PBEsol run on Hg4SiGe3Se4 (Cm) finished: formation enthalpy = -0.1 eV atom⁻¹